DFT-r2SCAN predicts that NiAs-type VP (P63/mmc) has a width of the photon-energy interval showing hyperbolic behaviour of 0.00 eV, a chroma of 4, a lightness in CIE L*a*b* colour space of 75, an a* (CIE 1976 L*a*b*) of 3, a yellowness (b*) of 3 and a smallest eigenvalue of the plasma frequency tensor of 2.15 eV.
DFT-r2SCAN gives Hf1 O35 Ta15 (Pm) a width of the photon-energy interval showing hyperbolic behaviour of 0.27 eV, a chroma of 2, a lightness in CIE L*a*b* colour space of 47, an a* (CIE 1976 L*a*b*) of -1, a yellowness (b*) of 0.00 and a smallest eigenvalue of the plasma frequency tensor of 0.00 eV.
DFT-r2SCAN predicts that Pd5AgSe (P4/mmm) has a width of the photon-energy interval showing hyperbolic behaviour of 0.00 eV, a chroma of 3, a lightness in CIE L*a*b* colour space of 80, an a* (CIE 1976 L*a*b*) of 3, a yellowness (b*) of 0.00 and a smallest eigenvalue of the plasma frequency tensor of 4.22 eV.
DFT-r2SCAN gives Co1 Sc1 (Pm-3m) a width of the photon-energy interval showing hyperbolic behaviour of 0.00 eV, a chroma of 2, a lightness in CIE L*a*b* colour space of 75, an a* (CIE 1976 L*a*b*) of -2, a yellowness (b*) of 0.00 and a smallest eigenvalue of the plasma frequency tensor of 3.26 eV.
DFT-r2SCAN predicts that Al16 Ru7 Sc6 (Fm-3m) has a width of the photon-energy interval showing hyperbolic behaviour of 0.00 eV, a chroma of 8, a lightness in CIE L*a*b* colour space of 76, an a* (CIE 1976 L*a*b*) of -2, a yellowness (b*) of 7 and a smallest eigenvalue of the plasma frequency tensor of 2.57 eV.
DFT-r2SCAN predicts that Ag1 Ca1 Mg2 (Pnma) has a width of the photon-energy interval showing hyperbolic behaviour of 0.00 eV, a chroma of 2, a lightness in CIE L*a*b* colour space of 91, an a* (CIE 1976 L*a*b*) of -1, a yellowness (b*) of 1 and a smallest eigenvalue of the plasma frequency tensor of 3.08 eV.
r2SCAN+rVV10 predicts that B4 Ca1 Pt6 (P-3m1) has a width of the photon-energy interval showing hyperbolic behaviour of 0.00 eV, a chroma of 8, a lightness in CIE L*a*b* colour space of 72, an a* (CIE 1976 L*a*b*) of 6, a yellowness (b*) of 6 and a smallest eigenvalue of the plasma frequency tensor of 4.27 eV.
DFT-r2SCAN predicts that Al1 Ga2 Mg2 (I4/mmm) has a width of the photon-energy interval showing hyperbolic behaviour of 0.00 eV, a chroma of 0.00, a lightness in CIE L*a*b* colour space of 95, an a* (CIE 1976 L*a*b*) of 0.00, a yellowness (b*) of 0.00 and a smallest eigenvalue of the plasma frequency tensor of 5.61 eV.
DFT-r2SCAN gives AuO2 (gold dioxide) (P4_2/mnm) a width of the photon-energy interval showing hyperbolic behaviour of 0.00 eV, a chroma of 25, a lightness in CIE L*a*b* colour space of 61, an a* (CIE 1976 L*a*b*) of 25, a yellowness (b*) of 4 and a smallest eigenvalue of the plasma frequency tensor of 3.99 eV.
DFT-r2SCAN predicts that Hf1 Si1 W1 (Pnma) has a width of the photon-energy interval showing hyperbolic behaviour of 0.00 eV, a chroma of 0.00, a lightness in CIE L*a*b* colour space of 76, an a* (CIE 1976 L*a*b*) of 0.00, a yellowness (b*) of 0.00 and a smallest eigenvalue of the plasma frequency tensor of 2.82 eV.
DFT-r2SCAN gives Al1 Cu1 Li1 (Imma) a width of the photon-energy interval showing hyperbolic behaviour of 0.00 eV, a chroma of 4, a lightness in CIE L*a*b* colour space of 84, an a* (CIE 1976 L*a*b*) of -3, a yellowness (b*) of 2 and a smallest eigenvalue of the plasma frequency tensor of 4.77 eV.
DFT-r2SCAN gives Al2 Pt2 Sr1 (I4/mmm) a width of the photon-energy interval showing hyperbolic behaviour of 0.00 eV, a chroma of 20, a lightness in CIE L*a*b* colour space of 85, an a* (CIE 1976 L*a*b*) of -2, a yellowness (b*) of 20 and a smallest eigenvalue of the plasma frequency tensor of 5.21 eV.
r2SCAN+rVV10 gives Au3 In1 Sb2 (Cmcm) a width of the photon-energy interval showing hyperbolic behaviour of 0.00 eV, a chroma of 6, a lightness in CIE L*a*b* colour space of 90, an a* (CIE 1976 L*a*b*) of -1, a yellowness (b*) of 6 and a smallest eigenvalue of the plasma frequency tensor of 4.77 eV.
r2SCAN+rVV10 gives NaMg2AgP (P4/nmm) a width of the photon-energy interval showing hyperbolic behaviour of 0.00 eV, a chroma of 5, a lightness in CIE L*a*b* colour space of 73, an a* (CIE 1976 L*a*b*) of -4, a yellowness (b*) of 3 and a smallest eigenvalue of the plasma frequency tensor of 1.94 eV.
r2SCAN+rVV10 predicts that 1T-Nb2CS2 (P-3m1) has a width of the photon-energy interval showing hyperbolic behaviour of 0.83 eV, a chroma of 7, a lightness in CIE L*a*b* colour space of 65, an a* (CIE 1976 L*a*b*) of -3, a yellowness (b*) of -6 and a smallest eigenvalue of the plasma frequency tensor of 1.13 eV.
DFT-r2SCAN predicts that CaMgPb2 (Fm-3m) has a width of the photon-energy interval showing hyperbolic behaviour of 0.00 eV, a chroma of 26, a lightness in CIE L*a*b* colour space of 85, an a* (CIE 1976 L*a*b*) of 10, a yellowness (b*) of 24 and a smallest eigenvalue of the plasma frequency tensor of 7.99 eV.
DFT-r2SCAN predicts that B2 Be5 Ni1 (I4/mcm) has a width of the photon-energy interval showing hyperbolic behaviour of 0.00 eV, a chroma of 9, a lightness in CIE L*a*b* colour space of 80, an a* (CIE 1976 L*a*b*) of -1, a yellowness (b*) of 9 and a smallest eigenvalue of the plasma frequency tensor of 4.99 eV.
DFT-r2SCAN predicts that CaMgIn (P-62m) has a width of the photon-energy interval showing hyperbolic behaviour of 0.00 eV, a chroma of 4, a lightness in CIE L*a*b* colour space of 82, an a* (CIE 1976 L*a*b*) of 2, a yellowness (b*) of -3 and a smallest eigenvalue of the plasma frequency tensor of 3.46 eV.
r2SCAN+rVV10 gives K2 Te6 Tl1 (Imm2) a width of the photon-energy interval showing hyperbolic behaviour of 1.86 eV, a chroma of 4, a lightness in CIE L*a*b* colour space of 81, an a* (CIE 1976 L*a*b*) of 0.00, a yellowness (b*) of 4 and a smallest eigenvalue of the plasma frequency tensor of 0.58 eV.
DFT-r2SCAN gives Ac1 Te1 (P6_3/mmc) a width of the photon-energy interval showing hyperbolic behaviour of 0.00 eV, a chroma of 50, a lightness in CIE L*a*b* colour space of 62, an a* (CIE 1976 L*a*b*) of 14, a yellowness (b*) of 48 and a smallest eigenvalue of the plasma frequency tensor of 1.72 eV.
DFT-r2SCAN predicts that Pd2 Te1 (Fm-3m) has a width of the photon-energy interval showing hyperbolic behaviour of 0.00 eV, a chroma of 24, a lightness in CIE L*a*b* colour space of 60, an a* (CIE 1976 L*a*b*) of 23, a yellowness (b*) of -1 and a smallest eigenvalue of the plasma frequency tensor of 6.18 eV.
DFT-r2SCAN predicts that Ba2 Pd4 Sb2 Te1 (P-3m1) has a width of the photon-energy interval showing hyperbolic behaviour of 0.44 eV, a chroma of 11, a lightness in CIE L*a*b* colour space of 67, an a* (CIE 1976 L*a*b*) of 7, a yellowness (b*) of 8 and a smallest eigenvalue of the plasma frequency tensor of 0.36 eV.
DFT-r2SCAN gives As1 Pd1 S1 (Pmn2_1) a width of the photon-energy interval showing hyperbolic behaviour of 0.00 eV, a chroma of 5, a lightness in CIE L*a*b* colour space of 72, an a* (CIE 1976 L*a*b*) of -3, a yellowness (b*) of -4 and a smallest eigenvalue of the plasma frequency tensor of 3.67 eV.
DFT-r2SCAN gives Ga1 Na1 Pd1 (Pnma) a width of the photon-energy interval showing hyperbolic behaviour of 0.00 eV, a chroma of 7, a lightness in CIE L*a*b* colour space of 85, an a* (CIE 1976 L*a*b*) of 1, a yellowness (b*) of 7 and a smallest eigenvalue of the plasma frequency tensor of 3.99 eV.